reaction 3 MoO2Br2(g) → Mo(s) + 2 MoOBr3(g) + 2 O2(g) by ωB97M-V with measured sublimation enthalpies (remark: this method missed its lab check) → reaction enthalpy ΔH at T = 298 K 7.96 eV
the reaction Rh(C2H4)2(acac)(g) + 1/2 CH3CH2OH(g) → Rh(s) + 3/2 CH2CO(g) + 2 C2H4(g) + C2H2(g) + CO(g) + 5/2 H2(g), acac: acetylacetonate by ωB97M-V with measured sublimation enthalpies (remark: this method missed its lab check) → reaction enthalpy ΔH at T = 298 K 5.20 eV
the reaction Ru(Me-amd)2(CO)2(g) + 1/8 chd(g) → Ru(s) + 2 CH3NC(CH3)NCH2(g) + 2 CO(g) + 3/4 CH4(g), Me-amd: N,N'-dimethylacetamidinate, chd: 1,3-cyclohexadiene by ωB97M(2) with measured sublimation enthalpies (remark: the same calculation in ωB97M-V missed its lab check) → reaction enthalpy ΔH at T = 298 K 3.16 eV